First-principles data

Within AM05, NaLiGa8 in C2/m, #12 is found to have a calculated Eg of 0.00 eV.

Within r²SCAN, BaNi2Al9 in P6/mmm is found to have a calculated Eg of 0.00 eV.

The (11-20) surface of Mg2SSe in R3m (6.2 Å film) was studied in PBE, where its E_surf equals 0.51 J/m2.

A free-standing 2D crystal of BiSb3Se2Te2S2 was studied in PBE, where its ionisation energy equals 5.15 eV.